Simulation summary

Formula	Space group	Case	Method	Remark	Effective mass of electrons [m0]
HgZn4SeTe4	Cm	at 3 GPa	r2SCAN meta-GGA	-	0.10
sodium indate	I-42d	-	DFT (PBEsol)	-	0.30
cesium tin fluoride	R3c	at the lattice parameters of CsPbF3	DFT-LDA	-	0.91
CaAl2Te4	P-42m	-	DFT-LDA	-	0.21
SrCaS2O8	R-3	+1.6% uniaxial strain along [0001]	MVS	-	0.50
SnSi5	R32	-	GAM	-	0.30
YScCu2O4	P-3m1	-3.6% biaxial strain in the (0001) plane	DFT (PBEsol)	-	0.91
Li8SnPbO8	Amm2	-	HSE06 hybrid DFT	-	0.58
ZnCdGe2P2As2	C2	shear strain of +4.5% between the [010] and [100] directions	r2SCAN meta-GGA	doubtful	0.07
Pb4HgSe5	R-3m	-	r2SCAN meta-GGA	doubtful	0.25
tetragonal scheelite BVO	-	uniaxially strained by -3% along [001], zero transverse strain	r2SCAN meta-GGA	-	1.10
β-silver gallium oxide	-	-	rSCAN	-	0.23
InGaTa2O8	Cm	-	DFT (PBEsol)	-	0.72
titanium trisulfide	P21/m	shear strain of +4.5% between the [010] and [001] directions	rev-vdW-DF2	doubtful: the gap is so narrow that the bands may be inverted	0.85
P3Cl14Br	I4/m	uniaxial strain ∥ [110]: -1%	HSE06 hybrid DFT	-	0.68
SrGaTaO5	C2/c	uniaxial strain ∥ [010]: +1.5%	DFT (PBEsol)	-	0.63
carbon dioxide	Pbcn	-2.25% biaxial strain parallel to (100), zero out-of-plane strain	r2SCAN+D3(BJ)	-	0.71
Cs2Rb2Au2PAs	Pm	-	r2SCAN meta-GGA	-	0.41
potassium thiogallate	I-42d	-	DFT (PBEsol)	-	0.34
MgCd2Cl6	C2/m	on the lattice of MgZn2Cl6	r2SCAN meta-GGA	-	0.42
Sc2Al3BN6	R3	+2% biaxial strain in the (0001) plane	SOGGA	-	1.11
perovskite magnesium metagermanate	-	-	AM05	-	0.39
CuCAsS	R3m	-	DFT (PBEsol)	-	0.78
C20H17ClN2O4	P1	-	SCAN	doubtful	5.40